Calculated properties

Q: What does r2SCAN-D4/SMD//B3LYP-D4 give for the Si–N bond-breaking reaction between HF and Si(OH)3-NH2 (silicon nitride in the cluster approximation) under aqueous conditions (4 further explicit waters, etchant at 1 mol/L, associative path) (remark: this method missed its lab check; the change with temperature is unreliable; ωB97M-V's Si-N barriers are far below those from measured etch rates)?
A: The log10 of the reaction rate per bond in 1/s from the Eyring equation at 80 °C with 1 M etchant is 10.7.